First-principles data

Within r2SCAN meta-GGA, an O atom (bonded to 1 Ga and 2 Zn; 2.64 Å from the defect) at an O vacancy holding two H (charge +2; as one H on metal and a hydroxyl; the missing O was bonded to 1 Ga and 3 Zn; nearest metals Ga at 1.7 Å, Zn at 2.3 Å, Zn at 2.8 Å, Zn at 3.0 Å and Zn at 3.4 Å) in amorphous ternary oxide containing gallium and zinc in a mole ratio of 1 to 2 (remark: not checked against measurements; a learned potential made the glass; without the cell's charged background, about 0.2 eV higher per unit of positive charge; with the core hole its sign may differ) is found to have an initial-state O 1s core-level shift (CLS) from the mean O binding energy in the defect-free film of -0.10 eV and an initial-state chemical shift of the O 1s XPS binding energy from the same atom's defect-free value of 0.01 eV.

A Nb–Si defect pair (Nb_Hf–Si_Hf) in monoclinic HfO₂ (space group P2₁/c) (charge +1, atom: Si with 4 O at 1.64 to 1.72 Å, part of the defect) was studied in PBEsol ΔSCF on r2SCAN geometries (remark: such values missed their lab check; the frozen core may make Si's shifts 10 to 20% too large), where its Si 2p core-level binding energy shift relative to substitutional Si on the Hf site in charge state 0 equals 0.13 eV.

Within r2SCAN meta-GGA, a F–Sb defect pair (F_O–Sb_Ge) in rutile GeO₂ (defect charge of 0) is found to have a q_Bader(O) for one atom 3.2 Å from the defect center of -1.30 e, an O Bader charge averaged over 2 atoms located 3.3 Å from the center of the defect of -1.28 e, a q_Bader(O) for one atom 3.4 Å from the defect center of -1.29 e and a q_Bader(O) for one atom 4.3 Å from the defect center of -1.30 e.

Within DD-PBE0, one added water molecule (whole or as two hydroxyls) in amorphous In-Ga oxide (In:Ga = 1:5) (at a site beside a void where it rests at charge 0 as two hydroxyls, with O bonded to Ga at 1.97 Å, Ga at 2.12 Å, and O bonded to Ga at 1.93 Å, In at 2.17 Å) (remark: a learned potential made the glass; not checked against measurements, and a related check on crystals missed; one site in one model) is found to have a dissociation energy ΔE_diss (intact molecule → two hydroxyls) of -0.21 eV.

Within rev-vdW-DF2, the decomposition of SiClI* into SiCl* and I* over Si/Ti-terminated TiSi₂(131) in the C54 phase (lattice constants ordered a < b < c) (remark: this method missed its lab check; no saddle was found on the path; further bonds break past the saddle) is found to have a barrier along the proposed path, relative to the adsorbed reactant of 0.00 eV.

Within r2SCAN+rVV10, a wurtzite-phase Al₀.₈₆Sc₀.₁₄N(0001) layer between two rhodium (111) contacts held at the same potential (thickness 8 cation layers, zigzag-chain ordering of the minority cation, fcc-Rh strained to the film's in-plane lattice, single domain, abrupt interfaces, P pointing from the first layer to the last) (remark: not checked against measurements) is found to have a DOS(E_F) of cation plane 1 of 0.019 per eV per cation, a DOS(E_F) of cation plane 2 of 0.0020 per eV per cation, a DOS(E_F) of cation plane 3 of 0.00022 per eV per cation, a DOS(E_F) of cation plane 4 of 5.1e-05 per eV per cation, a DOS(E_F) of cation plane 5 of 0.00015 per eV per cation and a DOS(E_F) of cation plane 6 of 0.00089 per eV per cation.

Within ωB97X-D3(BJ), gaseous Co(acac)(C4H6) (name: (acetylacetonato)(butadiene)cobalt) is found to have an angle subtended at Co by two O atoms of 97 deg.

A K-for-Al substitution (K_Al) in OsAl (space group Pm3̄m) (Δμ_i ≤ 0 and vacancy E_f ≥ 0 as the only bounds on the rich limits, no limits from other compounds) was studied in PBEsol on r2SCAN geometries (remark: not checked against measurements), where its dissolution energy of K from bulk K (Os-rich) equals 7.55 eV and its dissolution energy of K from bulk K (Al-rich) equals 8.25 eV.

A substitutional Mn impurity (Mn_Ge) in diamond-cubic Ge (at the measured lattice, charge -1, spin 2, about Cs symmetry, nucleus: Ge with 3 Ge at 2.43 to 2.45 Å and 1 Mn at 2.50 Å, 2.5 Å from the atom with the most spin) was studied in r2SCAN on HSE06 geometries (remark: the isotropic part lacks core polarization), where its ⁷³Ge isotropic HF parameter a equals 10.8 MHz and its uniaxial part (A∥ − A_iso)/2 of the Ge-73 hyperfine tensor equals 2.42 MHz.

Within r2SCAN meta-GGA, NbAl₃ (space group I4/mmm) (D0₂₂ structure, uniaxial strain normal to (100), lateral dimensions fixed) (remark: past the first instability in r2SCAN) is found to have an effective elastic modulus of the slowest sound wave at tensile strain ε = 18% of 10.1 GPa and an effective elastic modulus of the slowest sound wave at tensile strain ε = 21% of -7.4 GPa.

Within r2SCAN+rVV10, a Pt adatom on Mo(100) (remark: this method missed its lab check on metal adatoms; the slab's magnetism may be an artefact) is found to have an energy change on adsorbing an isolated atom on the surface (negative if bound) of -7.024 eV.

a silicon vacancy near the interface between SiO₂ and Si₀.₅Ge₀.₅(001) strained to the Si lattice (mixed Ge/O/Si coordination (1/2/1), 0.6 Å inside a-SiO₂ from interface 1) was studied in HISS (remark: one site in one model; shallow levels aren't counted; its rebonding leaves an atom further out short of a bond), where its preferred charge state in the p-type limit (Fermi level at the Si₀.₅Ge₀.₅ VBM) equals 0.00 e and its stable charge state at the CBM of Si₀.₅Ge₀.₅ equals -2 e.

Within PBE0-D3(BJ)//ωB97X-D3(BJ), the gas-phase abstraction Si(CH3)3(N(CH3)2) + NH2 → Si(CH2)(CH3)2(N(CH3)2) + NH3 is found to have a ΔH_rxn at 298 K of -24.8 kJ mol⁻¹.

one Sc atom on free-standing graphene with a six-atom hole (one ring) whose 6 rim atoms each carry one F (where it lands, in a periodic sheet of 72 atoms) was studied in r2SCAN+rVV10, where its adatom-side work function equals 2.79 eV.

Within BEEF-vdW on rescaled rev-vdW-DF2 geometries, substitutional Nb at a top-layer Ru site of Al/Ru-terminated RuAl(110) (remark: the same calculation in rev-vdW-DF2 missed its lab check on pure metals) is found to have a substitution energy E_sub (Nb on the Ru site, elemental solid reference states) of 0.14 eV and a segregation energy relative to the equivalent site 4.2 Å below the surface (negative if this site is favored) of -0.42 eV.

a V_O–Cl complex near the o-HfO₂(100)/a-SiO₂ interface (0.3 Å beyond interface 1, inside orthorhombic HfO₂) was studied in HSE06 hybrid DFT (remark: one site in one model; a metastable level; includes a wider rearrangement of the stack; this method missed its lab check), where its position of the +2/+1 level above the valence-band top of orthorhombic HfO₂ equals 0.71 eV, its position of the +1/0 level above the valence-band top of orthorhombic HfO₂ equals 5.20 eV and its position of the 0/-1 level above the valence-band top of orthorhombic HfO₂ equals 3.60 eV.

Within RPBE, TiO₂ (space group I4₁/amd) (anatase, shear system (011)[100], all other stress components zero) is found to have a true shear stress at a shear strain of 16.6% of 9.15 GPa and a true shear stress at a shear strain of 17.1% of 9.33 GPa.

A Bi–vacancy defect pair (Bi_Si–V_Si) in c-Si (charge state 0, total spin 1/2, point group approx. Cs) was studied in PBEsol on HSE06 geometries (remark: the ground state is unsure; may be spin-contaminated), where its integrated spin density summed over all Bi sites equals 0.01 electrons and its integrated spin density summed over all Si sites equals 0.99 electrons.

the gas-phase dissociative electron attachment e⁻ + Ni(OH)(dmamp) → Ni(OH) + dmamp⁻ (dmamp: 1-dimethylamino-2-methyl-2-propoxo) was studied in PBE0-D3(BJ)//ωB97X-D3(BJ) (remark: not checked against measurements), where its thermochemical threshold at 0 K equals 2.58 eV.

Within r2SCAN ΔSCF, an In atom (with a share of the trapped electrons; neighbours O at 2.16, 2.18, 2.27 and 2.38 Å; nearest metal Zn at 2.67 Å; 1.72 Å from the defect) at an O vacancy with one H 2.6 Å away (charge -1; as H on metal; the missing O was bonded to 2 In and 1 Zn; the metals nearest to the vacant site are Zn at 1.7 Å, In at 1.7 Å, In at 1.9 Å, In at 3.2 Å and Zn at 3.7 Å) in amorphous In-Zn oxide (In:Zn = 1:2) (remark: not checked against measurements; a learned potential made the glass; metals trap two of the electrons, and in HSE06 such forms are almost never as stable as charge +1; without the cell's charged background, about 0.2 eV higher per unit of positive charge) is found to have an In 3d core-level binding energy shift relative to the In average in the defect-free film of 0.00 eV.

A Ge–vacancy defect pair (Ge_Si–V_C) in 4H-SiC (hk configuration, Si(h) and C(k) sites, total magnetic moment 1 μ_B for q = -1 and 0 μ_B for q = -2) was studied in DD-r2SCAN (remark: such values missed their lab check), where its reorganization energy in charge state -1, from the optimized geometry of charge state -2 equals 0.64 eV, its Huang–Rhys factor in charge state -1, starting from the geometry of charge state -2 equals 23, its effective mode energy in charge state -1, one-dimensional -1/-2 configuration coordinate equals 25 meV, its reorganization energy in charge state -2, from the optimized geometry of charge state -1 equals 0.73 eV, its Huang–Rhys factor in charge state -2, starting from the geometry of charge state -1 equals 19 and its effective mode energy in charge state -2, one-dimensional -1/-2 configuration coordinate equals 35 meV.

Cleavage along the (101) plane of SiO₂ (space group P4₁2₁2) (α-cristobalite structure, cut between atomic planes 0.43 Å apart, with O outermost on both sides) was studied in r2SCAN+rVV10 on r2SCAN geometries (remark: not checked against measurements; may depend on the slab's thickness; the slab may have begun to change phase, so it may depend on the thickness; the clean faces are a reconstruction, which may need heat to form), where its Griffith work of fracture after relaxation in a 1×1 in-plane cell (both fracture surfaces together) equals 1.903 J/m^2.

Within r2SCAN meta-GGA, an O atom (bonded to 2 In and 2 Ga; 3.27 Å from the defect) at an O vacancy (charge +2; the missing O was bonded to 1 In and 2 Ga; nearest metals Ga at 2.3 Å, Ga at 2.4 Å, In at 2.6 Å, Zn at 2.8 Å and Ga at 3.1 Å) in amorphous indium gallium zinc oxide with an atomic ratio of In:Ga:Zn = 2:3:1 (remark: such values missed their lab check; a learned potential made the glass; includes a lasting rearrangement of the glass) is found to have an oxygen-17 quadrupolar coupling C_Q of 3.75 MHz and a quadrupolar asymmetry parameter η_Q of 0.72.

the elementary step IrF₆* + H* → IrF₅* + HF* on Ir(100) was studied in optB88-vdW//rev-vdW-DF2 (remark: this method puts whole depositions too far uphill), where its ΔE_rxn (species adsorbed separately) equals -0.88 eV.